Computed values

formula, space group, system, functional, remark, result
tetragonal (P42/nmc) Hf0.5Zr0.5O2 with Mg on 6.25% of the cation sites and W on 6.25% of the cation sites, -, "stress-free, one quasi-random Hf14Zr14Mg2W2O64 cell", LDA, "the same calculation in r2SCAN+rVV10 missed its lab check; the tetragonal cell is distorted, and is tetragonal only on average", "tr(ε^S)/3 (static, relative) 42.0; smallest principal static relative permittivity, strain-clamped 20.5; intermediate principal component of the static permittivity tensor (clamped) 45.5; maximum principal value of the clamped static dielectric tensor (constant strain) 60.0"
amorphous As₂Se₃ network, -, "reaction Se-Se + H2 → Se-H + H-Se of one molecule with one Se-Se bond, at one 2.37 Å bond picked for a low transition state, with the attacked Se bonded to 1 Se and 1 As, and the leaving Se to 1 Se and 1 As at an angle of 86° to the bond", transition-state theory on r2SCAN+rVV10, not checked against measurements; a learned potential made the glass; other bonds change too; no tunnelling or back reaction, base-10 logarithm of the ZPE-inclusive rate prefactor in s⁻¹ at 900 °C 11.0
Ru(CH2CHCHCH2)(PhEt) adsorbed on Ru(0001), -, PhEt: ethylbenzene, detailed balance with unit sticking on rev-vdW-DF2, this method missed its lab check on binding energies; a bond is so stretched that an adsorbate may be little more than its pieces, log10 of the desorption rate constant in s⁻¹ at 200 °C -20.2; log10 of the desorption rate constant in s⁻¹ at 300 °C -13.6; log10 of the desorption rate constant in s⁻¹ at 400 °C -9.0
sapphire (aluminum oxide), -, "complex formed by a N atom occupying an O lattice site and a Zn atom occupying an Al lattice site, charge 0, spin 1, about C1 symmetry, nucleus: O with 3 Al at 1.83 to 1.93 Å and 1 Zn at 2.14 Å, 2.68 Å from the atom with the most spin", HSE06, -, ¹⁷O principal hyperfine coupling constant (smallest in magnitude) -2.30 MHz; intermediate-magnitude principal value of the ¹⁷O hyperfine tensor -2.89 MHz; ¹⁷O HFC principal value Aii (greatest in magnitude) -21.2 MHz; core spin-polarisation contribution to A_iso(¹⁷O) 5.05 MHz
niobium disilicide (NbSi₂), P6₂22, "C40 structure, in tension along [0001], other stresses relaxed", r²SCAN, -, tensile Cauchy stress σ at a strain of 15% 34.7 GPa
CoCl2(10-14) with one added CoCl2 unit, -, "reaction Co* + 2 Cl* + DME(g) → CoCl2(DME)(g) (DME = 1,2-dimethoxyethane) at the added Co atom (originally bonded to 4 Cl), 1.49 nm² cell", r2SCAN+rVV10, not checked against measurements, overall ΔE per removed atom -0.11 eV
hydroxylated m-HfO₂(1̄11) with terminal and bridging OH coverages of 2.3 and 2.3 nm⁻², -, "surface O atom (bonded to 2 Hf, and to Ta of the adsorbate; 0.6 Å below the adsorbate-free surface's top heavy atom) beside the adsorbed product of the step O-Ta(NMe2)4* + H2O → O-Ta(NMe2)3(OH)* + HNMe2 (earlier: Ta(NMe2)5 binds at O-H and loses NMe2 as HNMe2), coverage 0.76 per nm²", r2SCAN on r2SCAN+rVV10 geometries, the product may have lower forms, "net Bader charge of the oxygen atom in the ground state -1.27 e; net Bader charge of the core-ionized oxygen atom, core-hole charge included -0.79 e"
Ni3Sn4, C2/m, -, r2SCAN with spin–orbit coupling, not checked against measurements, "total EPC strength λ 0.267; transport electron–phonon coupling strength λtr^xx, x along a 0.276; transport electron–phonon coupling strength λtr^yy, y along b 0.275; zz element of the transport electron-phonon coupling tensor λtr 0.280; logarithmic mean phonon energy, ω_log 14.2 meV"
"Si(110), with one F on each top Si atom", -, "etch step (*Si)(*SiF)2SiF + F2(g) → (*Si)(*SiF)SiF2 + *SiF2 (F2 breaking the Si-Si chain bond), 1.25 nm² cell", r2SCAN+rVV10, "this method missed its lab check on barriers; a lower path may exist; for an etchant aimed at that atom, though a free one may go elsewhere", forward barrier from the adsorbed state 0.14 eV; saddle-point energy relative to the separated-reactant asymptote -0.02 eV; overall forward barrier (maximum energy rise between any two states in reaction order) 0.14 eV
polar orthorhombic Hf₀.₅Zr₀.₅O₂ (space group Pca2_1) with 12.5% of the cations replaced by Gd and 6.25% of the anions replaced by F, -, "stress-free, one quasi-random Hf14Zr14Gd4O60F4 cell, uniform polarization reversal through the tetragonal structure", LDA, not checked against measurements; the tetragonal structure is distorted, "energy barrier to polarisation reversal, ΔEb 50.9 meV per formula unit; reaction energy of polarization switching, E_final − E_initial, without dopant rearrangement 16.0 meV per formula unit; spontaneous polarization Ps (half the switched charge along c) 49.1 μC cm⁻²"
clean (1̄11) face of ZrO₂ in the monoclinic phase, -, "C atom (in C4H9S; bonded to 2 H, C and S) of reacted BuSH (split into C4H9S (on Zr) and H (on O)), coverage 0.75 per nm²", HSE06 ΔSCF on r2SCAN+rVV10 geometries, "its lab check passed, but had no case like this; other products may be lower", "C 1s BE (vs. E_vac of the adsorbate-free surface, one-point calibration to experiment) 289.97 eV"
the aqueous oxidation of the Si-H bond of SiH(NH2)2-H (a cluster model of hydrogen-rich nitride or polysilazane) by H2O2, -, "3 further explicit waters, etchant at 1 mol/L, multistep oxidation", DLPNO-CCSD(T)/CBS//B3LYP-D4 plus ωB97M-V/SMD solvation, "this method missed its lab check; in ωB97M-V/SMD it lies below a neighboring minimum, so is no barrier from that side", "ΔG(TS2, 2 H transfers) vs. separated reactants at 25 °C 57.3 kJ/mol"
a Si vacancy near the interface of nitrided SiO2 on the polar faces of 4H-SiC, -, "3.8 Å into the 4H-SiC from interface 2, the C face, (000-1), of 4H-SiC against nitrided SiO2, at a site bonded to 4 C", HSE06, one site in one model; one charge is only metastable; this method missed its lab check, "trap energy ET − EV for the -3/-4 transition, with EV of 4H-SiC 3.42 eV; -3/-4 transition level below the CBM of 4H-SiC -0.29 eV; Et − Ev (-3/-4), a-SiO₂ 5.74 eV; separation between the amorphous SiO₂ conduction-band edge and the -3/-4 trap level, EC − Et 1.74 eV"
clean TiN(100), -, "N atom (in NH2; bonded to 2 H, and to Ti of the surface) of the adsorbed product of the step NH3 → NH2* + H* (NH3 dissociates at a bond to H), coverage 0.86 per nm²", r2SCAN+rVV10, the program warned about the relaxation's electronic state; the product may have lower forms, shortest N–H bond 1.01 Å; length of the longest nitrogen–hydrogen bond 1.02 Å; N–Ti(surf) bond length 1.91 Å; z − z(top heavy atom of the adsorbate-free surface) 2.1 Å
H transfer to the surface (Si₃H₈* → SiH₃SiHSiH₃* + H*) on the Si-terminated Mo₃Si(110) slab with a preadsorbed O layer of 17.0 atoms nm⁻², -, 1.35 nm² cell, harmonic transition-state theory on optB88-vdW//rev-vdW-DF2, "the same calculation in rev-vdW-DF2 missed its lab check on clean surfaces' barriers; the surface itself rearranges; the layer rearranges into a lower form than its reference; an adsorbed state may be short-lived; it may split as it lands; the layer has a lower arrangement that the search missed; the saddle has no imaginary mode on a rigid slab; counts from the reactant's rearranged layer; the top may be too high, as its layer is in a higher form than the reactant's; the search may have missed a lower arrangement of the layer; may include a further rebuilding of the surface; may be too fast, as any rise to the separated fragments isn't counted", log₁₀ of the forward rate constant kf (s⁻¹) at 200 °C -3.2; log₁₀ of the forward rate constant kf (s⁻¹) at 300 °C -0.5; log₁₀ of the forward rate constant kf (s⁻¹) at 400 °C 1.4
N dangling bond (backed by two Si) near the interface of Si3N4 on GaN(1-100), -, 3.4 Å into the amorphous Si3N4 from interface 2, r²SCAN, one site in one model; shallow levels aren't counted, "q(EF = E_VBM), GaN 1 e; equilibrium charge state with EF at the conduction band edge of GaN -1 e"
trinickel silicide (Ni₃Si), Pm3̄m, "Y atom occupying a Ni lattice site, rich limits set by the pure elements or spontaneous vacancies, ignoring other compounds", optB86b-vdW on r2SCAN geometries, not checked against measurements, "defect formation energy of dissolved Y, Ni-rich chemical potentials, bulk Y reference 1.94 eV; defect formation energy of dissolved Y, Si-rich chemical potentials, bulk Y reference 1.34 eV"
AlN(101̄0) surface with one NH₂ bonded to each topmost Al atom and one H to each topmost N atom, -, "reaction N-H* + N-Al(NH2)2* → (N)2Al(NH2)* + NH3 (condensation; following N-H* + AlMe3 → N-AlMe2* + CH4 and then N-AlMe2* + NH3 → N-AlMe(NH2)* + CH4 and then N-AlMe(NH2)* + NH3 → N-Al(NH2)2* + CH4; the grafted Al is bonded to one N and one NH2 of the surface), 0.93 nm² cell", rev-vdW-DF2//r2SCAN+rVV10, not checked against measurements; may be largely strain, energy of reaction including desorption of the gaseous product 2.47 eV; reaction energy with the products still adsorbed 0.29 eV; energy of desorption of the volatile reaction product 2.18 eV
"Ca-doped GaAs (F-43m, 6.9×10²⁰ cm⁻³, 3.12% of Ga sites substituted)", -, "periodic array of neutral dopants, at the undoped r2SCAN lattice, no spin-orbit coupling", r²SCAN, the same calculation in HSE06 missed its lab check, theoretical ΔEg on doping (host-like band edges) -0.012 eV
SiClF₂* → SiClF* + F* step on ZrSi₂(021) with Si termination and axes c < a < b, -, -, RPBE//rev-vdW-DF2, not checked against measurements, "reaction energy E_rxn, non-interacting separate adsorbates -0.09 eV"
ordered Hf₀.₅Zr₀.₅O₂, Pc, "complex formed by a C atom occupying an O lattice site and a Ta atom occupying a Hf lattice site, polar orthorhombic phase, Hf and Zr in alternate (001) planes, charge -3, on the O site with 2 Hf at 2.13 to 2.25 Å and 2 Zr at 2.13 to 2.26 Å, atom: O with 1 Hf at 2.05 Å, 1 Ta at 2.13 Å, 2 Zr at 2.18 to 2.44 Å and 3 O at 2.46 to 2.56 Å, 2.1 Å from the defect", HSE06 ΔSCF on r2SCAN geometries, such values missed their lab check, O 1s core-level shift relative to the same site in the perfect crystal -0.32 eV; ΔEB(O 1s) relative to the perfect-crystal O site average -0.56 eV
near-interface O interstitial in the o-Hf₀.₅Zr₀.₅O₂(100)/a-SiO₂ stack, -, "0.4 Å into the orthorhombic Hf0.5Zr0.5O2 from interface 1, bonded to 1 Hf + 2 O at charge +2, bonded to 1 Hf + 1 Si + 1 Zr at charge -2", r²SCAN, one site in one model; shallow levels aren't counted; the defect moves or rebonds away from this site, lowest-formation-energy charge state at the VBM of orthorhombic Hf₀.₅Zr₀.₅O₂ 2 e; lowest-energy charge state with the Fermi level at the conduction-band minimum of orthorhombic Hf₀.₅Zr₀.₅O₂ -2 e
reaction Al(CH₃CH(CH₂)CH₃)2(Cp)* → Al(CH₃CH(CH₂)CH₃)2* + (Cp)* on Al-terminated NiAl(100), -, -, rev-vdW-DF2, "this method missed its lab check; a bond is so stretched that an adsorbate may be little more than its pieces; an adsorbate's ring lies on the surface, and has nearly left its metal; the barrier may be far too high, as the path may not begin at the reactant's lowest pose; the path may not begin at the reactant's pose", reaction barrier measured from the adsorbed reactant 1.31 eV
Zr substituting for one Si atom in the top layer of the Co/Si-terminated CoSi(100) surface, -, -, rev-vdW-DF2, -, height h of Zr above the top atoms of the bare surface 0.46 Å; Zr displacement from the ideal lattice site 0.47 Å; shortest d(Zr–Co) 2.52 Å; shortest d(Zr–Si) 2.79 Å; QTAIM charge of Zr 1.25 e; maximal displacement magnitude among host atoms 0.10 Å